Calculated properties

Calculations on FePtAl2 (space group P4/mmm) with r2SCAN meta-GGA yield a theoretical density of 9.921 g/cm^3, a mean nearest-neighbour (NN) spacing of 2.508 Å, an a of 2.955 Å, a cell parameter along the c axis of 5.844 Å and an average of the 14 shortest interatomic distances from the Pt site of 2.771 Å.
With r2SCAN meta-GGA, we obtain for Mg3SSeTe (space group Cm) a theoretical density of 3.168 g/cm^3, a mean nearest-neighbour (NN) spacing of 2.536 Å, an a of 14.13 Å, a b-axis length of 4.261 Å, a cell parameter along the c axis of 5.986 Å and a β (conventional cell) of 115.1 deg.
Calculations on BeCdSe2 (space group P-4m2) with r2SCAN meta-GGA yield a theoretical density of 5.150 g/cm^3, a mean nearest-neighbour (NN) spacing of 2.374 Å, an average distance from Be to its 4 nearest neighbors of 2.290 Å and an average distance from Cd to its 4 nearest neighbors of 2.626 Å.
With r2SCAN meta-GGA, we obtain for CdRh2Al (space group Fm-3m, cubic) a theoretical density of 9.705 g/cm^3, a mean nearest-neighbour (NN) spacing of 2.677 Å, an a of 6.182 Å and an average of the 8 shortest interatomic distances from the Al site of 2.677 Å.
Calculations on AgCuAl2 (space group I-4m2, tetragonal) with GGA-PBEsol yield a theoretical density of 6.355 g/cm^3, a mean nearest-neighbour (NN) spacing of 2.719 Å, an a of 3.845 Å, a cell parameter along the c axis of 7.966 Å and an average of the 12 shortest interatomic distances from the Ag site of 2.752 Å.
Calculations on SrZrF6 (space group Fm-3m, cubic) with GGA-PBEsol yield a theoretical density of 2.827 g/cm^3, a mean nearest-neighbour (NN) spacing of 2.060 Å, an a of 8.828 Å and an average of the 6 shortest interatomic distances from the Zr site of 2.011 Å.
With HSE06 hybrid DFT, we obtain for InGaSSe2 (space group Cc, monoclinic) a theoretical density of 4.622 g/cm^3, a mean nearest-neighbour (NN) spacing of 2.346 Å, an a of 6.958 Å, a b-axis length of 11.87 Å, a cell parameter along the c axis of 6.943 Å and a β (conventional cell) of 110.2 deg.
With r2SCAN meta-GGA, we obtain for Ba2HFCl2 (space group P-4m2, tetragonal) a theoretical density of 4.340 g/cm^3, a mean nearest-neighbour (NN) spacing of 2.843 Å, an a of 4.406 Å, a cell parameter along the c axis of 7.205 Å and an average of the 9 shortest interatomic distances from the Cl site of 3.299 Å.